crystal, symmetry, theory, remark, ΔE_f [eV per atom]
HfZrVTe₆, R3, rev-vdW-DF2, -, -0.65
PtCuAl, Imma, LDA, doubtful: it includes the strain energy of another functional's geometry, -0.44
Ti3TaAl2N2, P-6m2, optB88-vdW, doubtful: it includes the strain energy of another functional's geometry, -1.26
Mo₅Ru₂, C2/m, r2SCAN, -, 0.23
Rh₂PbAs, Pmc2₁, r2SCAN, -, -0.31
quadruple perovskite Cs₄CdBi₂Cl₁₂, -, MS0, -, -1.59
Zn₂Cd₃S₃Se₂, Imm2, TM, doubtful: it includes the strain energy of another functional's geometry, -0.60
C₆FI₂N₃O₆, C2, r2SCAN+D3(BJ), doubtful: it includes the strain energy of another functional's geometry, -0.08